Simulation summary

With DD-PBE0 on HSE06 geometries, we obtain for the boron-boron pair (B$_{\mathrm{C}}$–B$_{\mathrm{C}}$) in 4H-SiC (space group P6$_{3}$mc) (4H polytype, charge +1, spin 1/2, on the quasi-cubic site of C and the quasi-cubic site of C, about C1 symmetry, nucleus: C with 4 Si at 1.88 to 1.90 Å, 2.97 Å from the atom with the most spin) (remark: probably depends on the cell's size) an isotropic ¹³C hyperfine coupling constant of 16.8 MHz, an axial component b of the carbon-13 hyperfine tensor (A∥ = a + 2b) of 11.9 MHz and a spin density integrated over the atom's Voronoi cell of 0.113 electrons.
Calculations on Cu on C's site in C (space group Fd-3m) (charge 0, spin 3/2, about Td symmetry, nucleus: C with 4 C at 1.53 to 1.54 Å, 5.05 Å from the atom with the most spin, mean of 12 alike) with HSE06 hybrid DFT yield an isotropic ¹³C hyperfine coupling constant of 1.49 MHz, an axial component b of the carbon-13 hyperfine tensor (A∥ = a + 2b) of 0.41 MHz, a spin density integrated over the atom's Voronoi cell of 0.007 electrons, a s-orbital spin population in the atom's PAW sphere of 0.001 electrons and a PAW-sphere p spin population of the atom of 0.004 electrons.